DFT results

With r²SCAN+rVV10, we obtain for Gd(Zr) substitutional point defect at the 180° domain wall with (010) wall plane in FE orthorhombic Pca2_1 ZrO2 (tetragonal mode in antiphase across the wall, in-register polar layers (Pbca-like), -1 charge state, defect position (0, 0, 0) in nonpolar parent cell units, one defect every 54 Å² of wall) (remark: not checked against measurements; uncorrected for its images' field, which can attract the wall) a binding energy of the defect to the domain wall, positive for attraction of 0.053 eV and a magnitude of the energy change of the defect from one domain to the other of 0.001 eV.
Calculations on wurtzite AlN with Si on an Al site and C on an N site, paired, at the 180° domain wall on (10-10) (IDB*, zigzag orientation, q = 0, defect components at r1 = (0.333, 0.667, 0) and r2 = (-0.333, 0.333, 0) (non-polar parent cell), wall cross-section 93 Å² per defect) with r²SCAN+rVV10 (remark: not checked against measurements) yield a binding energy of the defect to the domain wall, positive for attraction of 0.054 eV and a magnitude of the energy change of the defect from one domain to the other of 0.000 eV.
Calculations on a complex of substitutional magnesium on the titanium site and one oxygen vacancy at a (100) 180° domain wall in tetragonal BaTiO3 (with a and b clamped to SrTiO3, charge 0, defect at (0.5, 0.5, 0.5) and (0.5, 0.5, 0) of the non-polar parent's cell, one defect per 65 Å² of wall) with LDA on r²SCAN+rVV10 geometries (remark: not checked against measurements; the defect partly reverses its neighbours) yield a binding energy of the defect to the domain wall, positive for attraction of 0.029 eV and a magnitude of the energy change of the defect from one domain to the other of 0.038 eV.
With HSE06 on r²SCAN+rVV10 geometries, we obtain for ferroelectric Pca21 HfO2 with the Y_Hf–V_O pair at a head-to-tail 90° (011) domain wall (a twin that exchanges b and c, by the operation (a,c,b), charge +1, defect at (0.5, 0, 0.5) and (0.25, -0.25, 0.75) of the non-polar parent's cell, 3-fold O site, one defect per 74 Å² of wall) (remark: not checked against measurements; the periodic cell distorts the wall's potential step; the wall slides freely from some places; uncorrected for its images' field, which can attract the wall) a binding energy of the defect to the domain wall, positive for attraction of 0.878 eV.
With HSE06 on r²SCAN+rVV10 geometries, we obtain for Gd_Hf–V_O complex at the 180° (010) domain wall in orthorhombic Pca2_1 Hf0.5Zr0.5O2 (with the tetragonal pattern reversed and the polar layers in register, which is locally Pbca, cations ordered in planes that alternate along c, charge +1, defect at (0, 0, 0) and (0.25, -0.25, 0.25) of the non-polar parent's cell, 3-fold O site, one defect per 53 Å² of wall) (remark: not checked against measurements; uncorrected for its images' field, which can attract the wall) a binding energy of the defect to the domain wall, positive for attraction of 0.040 eV and a magnitude of the energy change of the defect from one domain to the other of 0.000 eV.
With PBEsol on r²SCAN+rVV10 geometries, we obtain for N in place of O at the head-to-tail 90° domain wall on (011) in polar orthorhombic (Pca21) Hf0.5Zr0.5O2 (a twin that exchanges b and c, by the operation (a,c,b), cations ordered in planes that alternate along a, charge -1, defect at (0.25, 0.75, 0.75) of the non-polar parent's cell, 3-fold O site, one defect per 75 Å² of wall) (remark: not checked against measurements; the periodic cell distorts the wall's potential step; the wall slides freely from some places; uncorrected for its images' field, which can attract the wall) a binding energy of the defect to the domain wall, positive for attraction of 0.114 eV.
With r²SCAN on r²SCAN+rVV10 geometries, we obtain for Al(Hf) substitutional point defect at the 180° domain wall with (010) wall plane in FE orthorhombic Pca2_1 HfO2 (tetragonal mode in antiphase across the wall, in-register polar layers (Pbca-like), -1 charge state, defect position (0, 0, 0) in nonpolar parent cell units, one defect every 53 Å² of wall) (remark: not checked against measurements; uncorrected for its images' field, which can attract the wall) a binding energy of the defect to the domain wall, positive for attraction of 0.011 eV and a magnitude of the energy change of the defect from one domain to the other of 0.000 eV.
With PBEsol on r²SCAN+rVV10 geometries, we obtain for polar orthorhombic Pca2₁ Hf0.5Zr0.5O2 with an O vacancy at the 180° domain wall on (010) (with the tetragonal pattern reversed and the polar layers in register, which is locally Pbca, cations ordered in planes that alternate along c, charge 0, defect at (0.25, 0.25, 0.25) of the non-polar parent's cell, 4-fold O site, one defect per 53 Å² of wall) (remark: not checked against measurements) a binding energy of the defect to the domain wall, positive for attraction of 0.007 eV and a magnitude of the energy change of the defect from one domain to the other of 0.030 eV.
Calculations on a hydrogen ion (H⁺, N–H bonded) at a wurtzite AlN 180° DW (wall plane (21-30)) (IDB* structure, kink-kink separation 2.5 cells, kink-mediated wall motion using the existing kinks, defect charge state q = +1, areal density 1/(82 Å²) on the wall) with r²SCAN+rVV10 (remark: not checked against measurements; the defect partly reverses its neighbours; uncorrected for its images' field, which can attract the wall) yield a binding energy of the defect to the domain wall, positive for attraction of 0.550 eV and a magnitude of the energy change of the defect from one domain to the other of 0.000 eV.
With PBEsol on r²SCAN+rVV10 geometries, we obtain for N substituting for O at a (011)-oriented head-to-tail 90° domain wall in ferroelectric orthorhombic HfO2 (Pca21) (a twin that exchanges b and c, by the operation (a,c,b), charge -1, defect at (0.25, 0.75, 0.75) of the non-polar parent's cell, 3-fold O site, one defect per 74 Å² of wall) (remark: not checked against measurements; the periodic cell distorts the wall's potential step; the wall slides freely from some places; uncorrected for its images' field, which can attract the wall) a binding energy of the defect to the domain wall, positive for attraction of 0.126 eV.
Calculations on O dopant on the N sublattice at the (10-10)-plane 180° domain wall in wurtzite GaN (zigzag inversion domain boundary (IDB*), charge state q = +1, one defect per 99 Å² of wall) with r²SCAN+rVV10 (remark: not checked against measurements; uncorrected for its images' field, which can attract the wall) yield a binding energy of the defect to the domain wall, positive for attraction of 0.196 eV and a magnitude of the energy change of the defect from one domain to the other of 0.000 eV.
With r²SCAN+rVV10, we obtain for Si(Zr) substitutional point defect at the 180° domain wall with (100) wall plane in FE orthorhombic Pca2_1 ZrO2 (tetragonal motif maintained across the boundary, polar layers not offset, defect with charge 0 at (0, 0, 0) in the paraelectric parent cell, 51 Å² of boundary per defect) (remark: not checked against measurements; the defect partly reverses its neighbours; the two domains differ here, though by symmetry they shouldn't; the wall slides freely from some places; the fixed cell favours places midway through a step) a binding energy of the defect to the domain wall, positive for attraction of 0.414 eV.